First-principles data

Calculations on C3GeSi in Cm, no. 8 with vdW-DF3-opt1 (remark: doubtful: it includes the strain energy of another functional's geometry) yield an energy relative to the composition-weighted average of Si2C3 and Ge2C3 in their Cm forms of -2.530 meV per atom.